Simulation summary

We ran transition-state theory on optB88-vdW//r2SCAN+rVV10 on the reaction O-H* + Mo(MeCp)(CO)2(NO) → O-Mo(CO)2(NO)* + MeCpH (Mo(MeCp)(CO)2(NO) = dicarbonyl(methylcyclopentadienyl)(nitrosyl)molybdenum) at a full inhibitor layer of bis(dimethylamino)dimethylsilane (bound by SiMe2(NMe2)2 + H* → SiC4H12N* + C2H7N; 2.1 per nm²) on amorphous SiO2 surface bearing 4.1 OH groups per nm² (at a gas pressure of 10 Pa, in a 1.45 nm² simulation cell) (remark: not checked against measurements; from a constrained structure, not a true saddle; one patch of a glass that a learned potential made; the slab has a lower form; with estimated vibrations) and found that its Arrhenius Ea of the reaction from the adsorbed state at 250 °C is 1.80 eV, its log10 of the first-order rate constant for reaction of the adsorbed species, in s⁻¹, at 250 °C is -4.5, its log10 of the back-reaction rate constant in s⁻¹ at 250 °C is 3.6 and its log10 of the reactive uptake coefficient at 250 °C is -13.7.

When bis(ethylcyclopentadienyl)ruthenium adsorbed on a full inhibitor layer of benzenethiol (bound by PhSH → C6H5S* + ½ H2; 1.9 per nm²) on clean Ru(0001) surface (at a gas pressure of 10 Pa, in a 1.57 nm² simulation cell) is calculated with transition-state theory on r2SCAN+rVV10 (remark: not checked against measurements; with estimated vibrations), the base-10 logarithm of the equilibrium fractional coverage of the intact adsorbate at 250 °C, without reactions is -7.4.

We ran r2SCAN+rVV10 on HfCl4 adsorbed on a full inhibitor layer of butanethiol (bound by BuSH + NH2* → C4H9S* + NH3; 3.8 per nm²), less one molecule per cell, on aminated monoclinic HfO2(001) with 3.8 × 10¹⁴ cm⁻² bridging NH2 and 3.8 × 10¹⁴ cm⁻² bridging OH (1.06 nm² of surface per supercell) (remark: not checked against measurements; the slab has a lower form) and found that its adsorption energy of the intact molecule, negative when bound is -2.11 eV.

We ran transition-state theory on r2SCAN+rVV10 on tricarbonyl(trimethylenemethane)ruthenium adsorbed on a full inhibitor layer of isopropanol (bound by iPrOH → C3H7O* + ½ H2; 5.0 per nm²), less one molecule per cell, on clean TiN(100) (1.78 nm² of surface per supercell) (remark: not checked against measurements; its electronic state is in doubt; with estimated vibrations) and found that its log10[k_des,mol (s⁻¹)] at 150 °C is 12.0.

We ran transition-state theory on r2SCAN+rVV10 on bis(hexafluoroacetylacetonato)copper adsorbed on a full inhibitor layer of butanethiol (bound by BuSH → C4H9S* + ½ H2; 6.1 per nm²), less one molecule per cell, on clean Cu(111) surface (1.48 nm² of surface per supercell) (remark: not checked against measurements; the adsorbed precursor is ionized, so this holds only at about one per cell; with estimated vibrations) and found that its Arrhenius desorption activation energy of the intact molecule at 250 °C is 1.04 eV, its log10 of the frequency factor for molecular desorption in s⁻¹ at 250 °C is 18.8, its log10[k_des,mol (s⁻¹)] at 150 °C is 6.4, its log10[k_des,mol (s⁻¹)] at 250 °C is 8.8 and its log10[k_des,mol (s⁻¹)] at 350 °C is 10.4.

When SiH2I2 adsorbed on a full inhibitor layer of aniline (bound by aniline → C6H6N* + ½ H2; 2.7 per nm²), less one molecule per cell, on clean W(110) surface (at a gas pressure of 10 Pa, in a 1.48 nm² simulation cell) is calculated with transition-state theory on r2SCAN+rVV10 (remark: not checked against measurements; with estimated vibrations), the base-10 logarithm of the equilibrium fractional coverage of the intact adsorbate at 400 °C, without reactions is 0.0.

We ran r2SCAN+rVV10 on HfCl4 adsorbed on clean RuO2(110) (1.18 nm² of surface per supercell) (remark: r2SCAN+rVV10's magnetism here may be an artefact) and found that its nearest-neighbor distance from the molecule's Hf to surface O is 2.07 angstrom, its nearest-neighbor distance from the molecule's Cl to surface Ru is 2.38 angstrom, its largest Hf-Cl bond stretch on adsorption is 19 % and its total Bader charge of the adsorbed molecule is 0.20 e.

When MoCl5 adsorbed on a full inhibitor layer of aniline (bound by aniline + OH* → C6H6N* + H2O; 3.3 per nm²), less one molecule per cell, on hydroxylated h-La2O3(0001) with 10.0 OH nm⁻² (at a gas pressure of 10 Pa, in a 1.20 nm² simulation cell) is calculated with transition-state theory on rev-vdW-DF2//r2SCAN+rVV10 (remark: not checked against measurements; the adsorbed precursor is ionized, so this holds only at about one per cell; the slab has a lower form; the surface has many forms, and lower ones may exist; with estimated vibrations), the base-10 logarithm of the equilibrium fractional coverage of the intact adsorbate at 400 °C, without reactions is -5.6.